DFT results

At the HSE06 hybrid DFT level, intermetallic ZrRuIrAl in #216 shows a theoretical band gap of 0.69 eV.